* monoclinic Cd$_{5}$CaSe$_{6}$ (space group C2/m): HSE theoretical band gap 1.1 eV
* monoclinic MgPbSe$_{2}$ (space group C2/m): HSE theoretical band gap 1.2 eV
* triclinic C$_{18}$H$_{24}$N$_{2}$O$_{4}$ (space group P$\bar{1}$): r2SCAN+D3(BJ) theoretical band gap 1.1 eV
* hexagonal Cu$_{2}$Pt$_{3}$Ba (space group P6/mmm): HSEsol theoretical band gap 0.0 eV